DFT results

- BeGeAsP [Cc]: the study of doping limits (r²SCAN, against HSE06's band edges) n-type Fermi-level limit below EC 0.10 eV, lowest Fermi level attainable by p-type doping, referenced to the VBM -0.30 eV, lower of the two doping limits, each measured into the gap from its band edge -0.30 eV
- AgBO₂ [Cc]: the study of doping limits (r²SCAN, against HSE06's band edges) n-type Fermi-level limit below EC 1.31 eV, lowest Fermi level attainable by p-type doping, referenced to the VBM -0.38 eV
- In₅SnSb₃Te [P1]: the study of doping limits (r²SCAN, against HSE06's band edges) n-type Fermi-level limit below EC -0.33 eV, lowest Fermi level attainable by p-type doping, referenced to the VBM 0.27 eV, larger of the doping-limit offsets EC − E_lim(n) and E_lim(p) − EV 0.27 eV
- stannite Cu₂ZnGeS₄: the study of doping limits (r²SCAN, against HSE06's band edges) n-type Fermi-level limit below EC 0.801 eV, lowest Fermi level attainable by p-type doping, referenced to the VBM 0.21 eV
- La3InTe6 [Pnnm]: the study of doping limits (r²SCAN, against HSE06's band edges) n-type Fermi-level limit below EC -0.071 eV
- HoP₅ [P2₁/m]: the study of doping limits (r²SCAN, against HSE06's band edges) n-type Fermi-level limit below EC -1.136 eV
- wurtzite-derived Mg₂PN₃: the study of doping limits (r²SCAN, against HSE06's band edges) n-type Fermi-level limit below EC 1.30 eV, lowest Fermi level attainable by p-type doping, referenced to the VBM -0.01 eV, lower of the two doping limits, each measured into the gap from its band edge -0.01 eV
- GaSnO₃ [P3̄1m]: the study of doping limits (r²SCAN, against HSE06's band edges) n-type Fermi-level limit below EC 0.13 eV, lowest Fermi level attainable by p-type doping, referenced to the VBM 2.35 eV
- La₂CuInS₅ [Pnma]: the study of doping limits (r²SCAN, against HSE06's band edges) n-type Fermi-level limit below EC 0.357 eV, lowest Fermi level attainable by p-type doping, referenced to the VBM 0.08 eV
- CaP₃ [C2/m]: the study of doping limits (r²SCAN, against HSE06's band edges) n-type Fermi-level limit below EC -0.25 eV, lowest Fermi level attainable by p-type doping, referenced to the VBM -0.61 eV
- MgB₂C₂ [Pnnm]: the study of doping limits (r²SCAN+rVV10, against HSE06's band edges) n-type Fermi-level limit below EC 0.04 eV, lowest Fermi level attainable by p-type doping, referenced to the VBM 0.10 eV, larger of the doping-limit offsets EC − E_lim(n) and E_lim(p) − EV 0.10 eV
- Zn₅Te₄S [Imm2]: the study of doping limits (r²SCAN+rVV10, against HSE06's band edges) n-type Fermi-level limit below EC 0.34 eV, lowest Fermi level attainable by p-type doping, referenced to the VBM -0.70 eV
- Ag2HgGeTe3Se [Cm]: the study of doping limits (r²SCAN+rVV10, against HSE06's band edges) n-type Fermi-level limit below EC 0.07 eV, lowest Fermi level attainable by p-type doping, referenced to the VBM 0.06 eV, lower of the two doping limits, each measured into the gap from its band edge 0.06 eV
- Ag2CdSiSe4 [Pmn21]: the study of doping limits (r²SCAN, against HSE06's band edges) n-type Fermi-level limit below EC 0.48 eV, lowest Fermi level attainable by p-type doping, referenced to the VBM 0.14 eV
- AlSiO3 [P-31m]: the study of doping limits (r²SCAN, against HSE06's band edges) n-type Fermi-level limit below EC 2.43 eV, lowest Fermi level attainable by p-type doping, referenced to the VBM 1.73 eV
- CsSmZnTe₃ [Cmcm]: the study of doping limits (r²SCAN+rVV10, against HSE06's band edges) n-type Fermi-level limit below EC 0.25 eV, lowest Fermi level attainable by p-type doping, referenced to the VBM -0.25 eV, lower of the two doping limits, each measured into the gap from its band edge -0.25 eV
- SnGeSe2 [Pmc21]: the study of doping limits (r²SCAN+rVV10, against HSE06's band edges) n-type Fermi-level limit below EC 0.354 eV, lowest Fermi level attainable by p-type doping, referenced to the VBM -0.17 eV
- CaFe2O4-type BaHo₂O₄: the study of doping limits (r²SCAN, against HSE06's band edges) n-type Fermi-level limit below EC 0.12 eV, lowest Fermi level attainable by p-type doping, referenced to the VBM 0.65 eV
- Cu₃Hg₂Ga₃Te₈ [P4̄]: the study of doping limits (r²SCAN+rVV10, against HSE06's band edges) n-type Fermi-level limit below EC 0.412 eV, lowest Fermi level attainable by p-type doping, referenced to the VBM -0.13 eV
- chalcostibite CuSbS₂: the study of doping limits (r²SCAN+rVV10, against HSE06's band edges) n-type Fermi-level limit below EC 0.628 eV, lowest Fermi level attainable by p-type doping, referenced to the VBM -0.26 eV
- In₂GaAs₃ [I4̄m2]: the study of doping limits (r²SCAN+rVV10, against HSE06's band edges) n-type Fermi-level limit below EC -0.94 eV, lowest Fermi level attainable by p-type doping, referenced to the VBM -0.72 eV
- LiGeTaO₅ [C2/c]: the study of doping limits (r²SCAN, against HSE06's band edges) n-type Fermi-level limit below EC 1.80 eV
- Ga₂Te₅ [I4/m]: the study of doping limits (r²SCAN+rVV10, against HSE06's band edges) n-type Fermi-level limit below EC 0.29 eV, lowest Fermi level attainable by p-type doping, referenced to the VBM 0.11 eV
- NaCa4B3N6 [Im-3m]: the study of doping limits (r²SCAN, against HSE06's band edges) n-type Fermi-level limit below EC 0.21 eV, lowest Fermi level attainable by p-type doping, referenced to the VBM 2.10 eV, larger of the doping-limit offsets EC − E_lim(n) and E_lim(p) − EV 2.10 eV